Computed values

## triclinic Sb4Se3Te3 (P-1), two-dimensional crystal, N = 2 layers
MACE-MPA-0+D3(BJ) (machine-learned potential) results
cleavage energy: 0.43 J/m2

## trigonal TaWS2Se2 (P3m1), I_{Se} center (next to 3 W), substitution level 1/8
DFT (LDA) results
remark: doubtful: it includes the strain energy of another functional's geometry
ΔE_sub: 0.96 eV

## WMo2C3 (P-6m2)
DFT-PBEsol results
electronic DOS in a window of about ±0.4 eV centered on the Fermi energy: 0.203 states/eV per atom

## trigonal In2AlP3 (P-3m1), Ge_{Al} center, substitution level 1/4
DFT-PBEsol results
a-axis lattice constant: 3.759 Å
c-axis lattice parameter: 9.274 Å
average distance from the dopant site to its 6 nearest neighbors: 2.572 Å
relative change in mean atomic volume: 0.319 %

## β-germanium nitride (P63/m), C_{N} center (site 2 of 2), substitution level 1/16
DFT (LDA) results
remark: doubtful: it includes the strain energy of another functional's geometry
ΔE_sub: 3.49 eV

## W3TeSe5, two-dimensional crystal
DFT (r2SCAN) results
mean 2D Young's modulus: 117.0 N/m

## B20 CoSi (P213), (001) surface, 8.9 Å film
DFT-PBE results
mean distance to the closest neighbouring atom: 2.310 Å
film thickness measured between the outermost atomic centers: 7.343 Å
smallest interatomic separation: 2.289 Å

## trigonal Al3NPAs (P3m1), Si_{P} center, substitution level 1/4
DFT (LDA) results
remark: doubtful: it includes the strain energy of another functional's geometry
ΔE_sub: 2.37 eV

## orthorhombic ZrTiSi2 (Pmn21)
DFT-PBE results
heat of formation: -0.84 eV/atom

## AlBN2 (Pmc21), Hg substituting for Al, 12.5% Hg
PBE+rVV10L results
cell spin magnetic moment: 0.976 Bohr magnetons
maximum local spin moment: 0.199 Bohr magnetons

## monoclinic Ba2LaNbO6 (C2/m), (010) facet, 9.2 Å thick film
DFT-PBE results
ionization potential: 5.00 eV

## orthorhombic GaAl2N3 (Imm2), (010) facet, 4.7 Å thick film
PBE+D3(BJ) results
ionization potential: 5.37 eV